Computed values

With r2SCAN meta-GGA, we obtain for LaNiC2 (Cc) a ΔH_f of -0.3 eV atom⁻¹.